According to r2SCAN, BaAl3 in No. 2 (non-spin-polarized) has an E_f of -0.25 eV/atom.